bare, unpassivated (-111) surface of the monoclinic polymorph of ZrO₂, surface Zr atom (bonded to 6 O, and to O of the adsorbate; 1.3 Å below the adsorbate-free surface's top heavy atom) beside intact adsorbed H2O, coverage 0.75 per nm²; r2SCAN on r2SCAN+rVV10 geometries (remark: at best metastable, as a reacted form is lower); Bader charge of Zr (ground state) 2.66 e; Bader charge of Zr (with the core hole, counting its charge) 2.71 e
isolated Sb adatom at the A step of stepped Hf(0001) (square microfacet); transition-state theory on RPBE with PBEsol's prefactor (remark: the same calculation in r2SCAN+rVV10 missed its lab check on barriers; the slab's magnetism may be an artefact; the prefactor is assumed, and may be tenfold off); rate per path of descending the step by exchange (25 °C) 44000 s⁻¹; rate per path of descending the step by exchange (100 °C) 1.4e+06 s⁻¹; rate per path of descending the step by exchange (250 °C) 7.1e+07 s⁻¹; rate per path of descending the step by exchange (400 °C) 6.3e+08 s⁻¹
reaction Ti(N(CH3)2)2Cl2(g) + 6 SiHCl3(g) → TiSi2(s) + 3 SiCl4(g) + 2 CH3NCH2(g) + SiCl2(g) + H2(g) + 6 HCl(g); rev-vdW-DF2 (remark: this method missed its lab check, putting depositions too far uphill); electronic reaction energy 8.94 eV; reaction free energy with each gas at 1 bar (200 °C) 4.84 eV; reaction free energy with each gas at 1 bar (300 °C) 4.10 eV; reaction free energy with each gas at 1 bar (400 °C) 3.35 eV
H₂ on 1 ML CH₃-capped Si(111) (one CH₃ atop each top Si), coverage 0.87 per nm², intact; r2SCAN+rVV10; net Bader charge on the adsorbate 0.00 e; vacuum level shift on adsorption 0.00 eV
MgO (Fm-3m), Pd on Mg's site, charge -1, spin 1/2, about D4h symmetry, nucleus: Pd with 6 O at 2.24 to 2.38 Å, part of the defect and with the most spin; DD-PBE0 on HSE06 geometries; net spin on the atom (in its Voronoi cell) 0.800 electrons
Tl-doped InP (F-43m, 6.1×10²⁰ cm⁻³, 3.12% of In sites substituted), periodic array of neutral dopants, at the undoped r2SCAN+rVV10 lattice, no spin-orbit coupling; LAK on r2SCAN geometries (remark: not checked against measurements); number of free carriers per dopant in the host's bands 0.00
β-Si3N4(0001) with 6.0 OH and 6.0 NH per nm², one impact of a neutral 25 eV Ar atom, incident along the normal, on a line that passes 1.51 Å from H 1.1 Å above the top and 0.44 Å from H 0.5 Å above the top, slab at 0 K, at the moment of the greatest force on the projectile; r2SCAN molecular dynamics (remark: one trajectory, not a mean); force on the projectile 20.3 eV/Å; distance from the projectile to the nearest N atom 1.78 Å; depth of the projectile (below the host's highest atom, negative above it) -1.24 Å; kinetic energy of the projectile 10.76 eV
α-quartz germanium dioxide (P3₁21), substitutional Br on the O site; r2SCAN with HSE06 band edges (remark: an unsure finite-size correction; the carriers may be the host's own; a charge may not be stable; the host's gap may be too narrow; this method missed its lab check); transition level above valence band (+3/+1) 0.69 eV; transition level below conduction band (+3/+1) 4.80 eV
zincite (zinc oxide), substitutional Te on the O site, net spin 0 μB at charge +4 and 1 μB at charge +3, in a metastable form at charge +3; HISS (remark: the same atoms are lower as another defect; one charge is never the lowest (negative U); an unsure charge correction; this method missed its lab check); transition level above valence band (+4/+3) 0.95 eV; transition level below conduction band (+4/+3) 2.51 eV
zinc-blende GeSi, substitutional Cd on the Si site, ordered model, charge -2, no free-carrier scattering, 1e20 defects/cm³; r2SCAN + T-matrix and Boltzmann transport (remark: this method missed its lab check on dopants that give free carriers; the real, disordered material conducts heat much less well); mean phonon-defect scattering rate (0.5 THz) 0.033 ns⁻¹; mean phonon-defect scattering rate (1 THz) 0.80 ns⁻¹; mean phonon-defect scattering rate (1.5 THz) 20 ns⁻¹; mean phonon-defect scattering rate (2 THz) 170 ns⁻¹; mean phonon-defect scattering rate (3 THz) 100 ns⁻¹; mean phonon-defect scattering rate (4 THz) 76 ns⁻¹
rutile tin dioxide, substitutional Zn on the Sn site neighboring substitutional N on the O site, charge +2, spin 1/2, about C1 symmetry, nucleus: O with 1 N at 1.35 Å and 2 Sn at 2.14 to 2.30 Å, 1.35 Å from the atom with the most spin; DFT-HSE06; principal ¹⁷O hyperfine value (smallest in size) 7.75 MHz; principal ¹⁷O hyperfine value (middle in size) 10.3 MHz; principal ¹⁷O hyperfine value (largest in size) -89.5 MHz; core-polarization part of the isotropic ¹⁷O hyperfine coupling 26.2 MHz
amorphous In-Ga-O with In:Ga = 2:1, O atom (bonded to 3 In and 1 Ga at 2.14 to 2.29 Å), defect-free, quenched sample 3; r2SCAN with semicore states (remark: such values missed their lab check; a learned potential made the glass); quadrupole coupling C_Q of ¹⁷O 2.88 MHz
monoclinic hafnium oxide (P2₁/c), substitutional S on the O site neighboring substitutional Ca on the Hf site, charge +1, spin 1/2, on the O site with 3 Hf at a mean 2.08 Å, about C1 symmetry, nucleus: S with 1 O at 1.64 Å, 2 Hf at 2.50 to 2.60 Å and 1 Ca at 2.68 Å, part of the defect and with the most spin; DFT-HSE06 (remark: this charge is never the stable one); net spin on the atom (in its Voronoi cell) 0.478 electrons; net s spin on the atom (in its PAW sphere) 0.040 electrons; net p spin on the atom (in its PAW sphere) 0.297 electrons; net d spin on the atom (in its PAW sphere) 0.009 electrons
In-Ga-Zn oxide (amorphous, 1:4:1 metal atomic ratio), Ga atom (neighbours O at 1.86, 1.87, 1.95 and 2.17 Å; H at 1.75 Å; nearest metal Ga at 2.93 Å; 1.75 Å from the defect) at an O vacancy holding one H (charge +1; as H on metal; the missing O was bonded to 1 In, 1 Ga and 1 Zn; nearest metals Ga at 1.9 Å, In at 2.2 Å, Zn at 2.2 Å, Ga at 3.4 Å and Ga at 3.6 Å); LAK on r2SCAN geometries (remark: such values missed their lab check; a learned potential made the glass); quadrupole coupling C_Q of ⁷¹Ga 22.3 MHz; field-gradient asymmetry η 0.78
reaction of [CrO₂(OH)₂] with C₃H₄O₄ in water to give [CrO₂(C₃H₃O₄)(OH)] and H₂O, ligand, in any protonation state: malonate; ωB97M-V/SMD//B3LYP-D4 with no outer waters (remark: not checked against measurements, and ωB97M-V/SMD's mean absolute error on binding constants is 9.3 log units); log10 of the equilibrium constant at 25 °C -4.8; standard Gibbs energy of reaction at 25 °C 27.3 kJ/mol
a 5-atom Zn cluster on bare cubic TaN(100), distorted, unreacted with the surface; r2SCAN+rVV10 (remark: this method missed its lab check; a larger cell may hold a lower, longer shape; the slab's magnetism may be an artefact; a soft, vacancy-free slab, unlike the real crystal); energy of the heaped or upright form less the flat-lying form 0.55 eV